Q: What does the Wannier-Mott model (on r2SCAN's masses and permittivity) give for chalcopyrite AlCuSe₂?
A: The effective Bohr radius of the Mott-Wannier exciton is 31.1 Å and the Wannier-Mott exciton binding energy is 0.034 eV.

Q: What does the Wannier-Mott model (on r2SCAN's masses and permittivity) give for BiSBr [Pnma, No. 62]?
A: The effective Bohr radius of the Mott-Wannier exciton is 12.8 Å and the Wannier-Mott exciton binding energy is 0.071 eV.

Q: What does the Wannier-Mott model (on r2SCAN's masses and permittivity) give for Hg₂SiTe₄ [I-4, No. 82]?
A: The effective Bohr radius of the Mott-Wannier exciton is 77.1 Å and the Wannier-Mott exciton binding energy is 0.008 eV.

Task: estimate the the Wannier-Mott model (on r2SCAN's masses and permittivity) result for Li3IrH4 [Cmcm].
Answer: effective Bohr radius of the Mott-Wannier exciton 35.6 Å and Wannier-Mott exciton binding energy 0.018 eV

Task: estimate the the Wannier-Mott model (on r2SCAN's masses and permittivity) result for Cu₃CsTe₂ [C2/m, No. 12].
Answer: effective Bohr radius of the Mott-Wannier exciton 30.8 Å and Wannier-Mott exciton binding energy 0.029 eV

Task: estimate the the Wannier-Mott model (on r2SCAN's masses and permittivity) result for Ta₂Ba₃S₈ [P2/m, No. 10].
Answer: effective Bohr radius of the Mott-Wannier exciton 9.8 Å and Wannier-Mott exciton binding energy 0.105 eV

Q: What does the Wannier-Mott model (on r2SCAN's masses and permittivity) give for CsTaS3 [Cmc21]?
A: The effective Bohr radius of the Mott-Wannier exciton is 4.8 Å and the Wannier-Mott exciton binding energy is 0.282 eV.

Task: estimate the the Wannier-Mott model (on r2SCAN's masses and permittivity) result for InBaRbAs₂ [C2/m, No. 12].
Answer: effective Bohr radius of the Mott-Wannier exciton 8.1 Å and Wannier-Mott exciton binding energy 0.121 eV

Task: estimate the the Wannier-Mott model (on r2SCAN's masses and permittivity) result for RbSnP [P63mc].
Answer: effective Bohr radius of the Mott-Wannier exciton 40.0 Å and Wannier-Mott exciton binding energy 0.023 eV

Q: What does the Wannier-Mott model (on r2SCAN's masses and permittivity) give for ZnLi₄Sb₂ [R3m, No. 160]?
A: The effective Bohr radius of the Mott-Wannier exciton is 92.5 Å and the Wannier-Mott exciton binding energy is 0.007 eV.

Q: What does the Wannier-Mott model (on r2SCAN's masses and permittivity) give for CuGaTe2 [C222]?
A: The effective Bohr radius of the Mott-Wannier exciton is 114.2 Å and the Wannier-Mott exciton binding energy is 0.005 eV.

Task: estimate the the Wannier-Mott model (on r2SCAN's masses and permittivity) result for ZnLi₄As₂ [R3m, No. 160].
Answer: effective Bohr radius of the Mott-Wannier exciton 64.2 Å and Wannier-Mott exciton binding energy 0.012 eV

Q: What does the Wannier-Mott model (on r2SCAN's masses and permittivity) give for Ga₈P₆Se₂S [C222₁, No. 20]?
A: The effective Bohr radius of the Mott-Wannier exciton is 37.3 Å and the Wannier-Mott exciton binding energy is 0.023 eV.

Task: estimate the the Wannier-Mott model (on r2SCAN's masses and permittivity) result for CdHgGeTe₄ [I-4, No. 82].
Answer: effective Bohr radius of the Mott-Wannier exciton 110.0 Å and Wannier-Mott exciton binding energy 0.006 eV

Q: What does the Wannier-Mott model (on r2SCAN's masses and permittivity) give for Cu2InAlTe4 [I-4]?
A: The effective Bohr radius of the Mott-Wannier exciton is 68.5 Å and the Wannier-Mott exciton binding energy is 0.011 eV.

Q: What does the Wannier-Mott model (on r2SCAN's masses and permittivity) give for NbZr₂O₂N₃ [Cmcm, No. 63]?
A: The effective Bohr radius of the Mott-Wannier exciton is 11.2 Å and the Wannier-Mott exciton binding energy is 0.093 eV.